DFT results

According to PBEsol, the B3 AlSb(110) surface (6.5 Å film) has a surface energy of 0.7 J/m2.